{"formula": "AlCu2YSr2O7", "sg": "#46", "xc": "HSE", "magnitude of the largest Cu magnetic moment within atomic spheres [Bohr magnetons]": 0.68}
{"formula": "ZnAu2SrGe", "sg": "#44", "xc": "r²SCAN", "shortest Au–Ge distance [Å]": 2.52, "shortest Zn–Ge distance [Å]": 2.60, "shortest Sr–Au distance [Å]": 3.35}